CaPO3 (P21/c, no. 14), at 600 K by r²SCAN → median mean free path of heat carriers 11 nm, median group velocity of heat-carrying phonons 2.8 km/s, median phonon lifetime (heat-carrying modes) 3.5 ps
SrCa3Se4 (Cmmm), at 600 K by r2SCAN+rVV10 → median mean free path of heat carriers 19 nm, median group velocity of heat-carrying phonons 2.4 km/s, median phonon lifetime (heat-carrying modes) 8.4 ps
AlNiDy3S7 (P63, no. 173), at 600 K by r²SCAN → median mean free path of heat carriers 17 nm, median group velocity of heat-carrying phonons 2.3 km/s, median phonon lifetime (heat-carrying modes) 7.1 ps
ScPtBiO6 (P42nm, no. 102), at 600 K by r²SCAN → median mean free path of heat carriers 33 nm, median group velocity of heat-carrying phonons 3.0 km/s, median phonon lifetime (heat-carrying modes) 10 ps
Cu6MnTaSe8 (F-43m), at 300 K by r²SCAN → median mean free path of heat carriers 110 nm, median group velocity of heat-carrying phonons 1.7 km/s, median phonon lifetime (heat-carrying modes) 72 ps
RhZnAgF6 (P-31c, no. 163), at 300 K by r²SCAN → median mean free path of heat carriers 7.3 nm, median group velocity of heat-carrying phonons 1.7 km/s, median phonon lifetime (heat-carrying modes) 4.2 ps
GeSe2O6 (P21/c, no. 14), at 300 K by r²SCAN → median mean free path of heat carriers 62 nm, median group velocity of heat-carrying phonons 2.8 km/s, median phonon lifetime (heat-carrying modes) 20 ps
ordered W0.75Mo0.25S2 (P-6m2, no. 187), at 600 K by r2SCAN+rVV10 → median mean free path of heat carriers 170 nm, median group velocity of heat-carrying phonons 3.0 km/s, median phonon lifetime (heat-carrying modes) 38 ps